DFT results

Hf2V3Co in R-3m, rhombohedral, neutral point defect Va_Co, 24-atom cell; r²SCAN; avg. 1NN radial relaxation around the defect (+ outward, − inward) -0.133 angstrom; largest displacement magnitude among host-lattice atoms 0.149 angstrom
Zr5CdPb3 in P63/mcm, hexagonal, neutral point defect Cd_Pb, 36-atom cell; r²SCAN; avg. 1NN radial relaxation around the defect (+ outward, − inward) -0.015 angstrom; largest displacement magnitude among host-lattice atoms 0.108 angstrom